Computed values

rev-vdW-DF2 run on CH3O adsorbed on Ru(10-15) precovered with 1.2 dmpd per nm², 1.69 nm² cell, dmpd: 2,4-dimethylpentadienyl finished: adsorbate net charge from Bader charge analysis = -0.51 e, adsorption-induced work function change = -0.07 eV, wavenumber of the stiffest harmonic adsorbate mode = 2973 cm-1
rev-vdW-DF2 run on N2H4 on Rh(111) + 2.5 Me-amd/nm² precoverage, 1.57 nm² cell, Me-amd: N,N'-dimethylacetamidinate finished: adsorbate net charge from Bader charge analysis = 0.17 e, adsorption-induced work function change = -0.01 eV, wavenumber of the stiffest harmonic adsorbate mode = 3342 cm-1